{"compound": "tetrataenite (NiFe)", "system": "(101) slab, 4.1 Å film", "method": "PBE", "D(E) averaged from about 0.2 eV below to about 0.2 eV above EF [states/eV per atom]": 1.124, "spin polarization near EF [%]": -69.47, "largest local magnetic moment (spin contribution) [Bohr magnetons]": 2.760}
{"compound": "C54 TiGe₂ (100) surface", "system": "5.1 Å film", "method": "PW91", "D(E) averaged from about 0.2 eV below to about 0.2 eV above EF [states/eV per atom]": 0.504}
{"compound": "VMoO2", "space_group": "P-3m1", "system": "(10-10) surface, 7.1 Å film", "method": "PBEsol", "remark": "doubtful: the cells may differ in a second way, such as a distortion that only some of them made, so their differences needn't come from the stated change", "D(E) averaged from about 0.2 eV below to about 0.2 eV above EF [states/eV per atom]": 0.662}
{"compound": "fluorite-type CoSi₂ (111) surface", "space_group": "Fm3̄m, #225", "system": "12.3 Å film", "method": "optB88-vdW", "D(E) averaged from about 0.2 eV below to about 0.2 eV above EF [states/eV per atom]": 0.521}